Computed values

crystal, theory, result
SiCH3/CoSi(100) with mixed Co/Si termination, rev-vdW-DF2, shortest Si–Co bond length between adsorbate and surface 2.22 Å; minimum Si(ads)-Si(surf) bond distance 2.37 Å; C–H bond distance in the adsorbate 1.10 Å; C–Si bond distance in the adsorbate 1.88 Å
cyclic CH(SiI)CHCHCHCH adsorbed on Si-terminated CoSi2(111), rev-vdW-DF2, shortest Si–Co bond length between adsorbate and surface 2.25 Å; minimum Si(ads)-Si(surf) bond distance 2.29 Å; shortest C–Si bond length between adsorbate and surface 2.02 Å; I–Si bond distance in the adsorbate 2.50 Å; Si–C bond distance in the adsorbate 1.91 Å; longest C-C bond length in the adsorbate 1.56 Å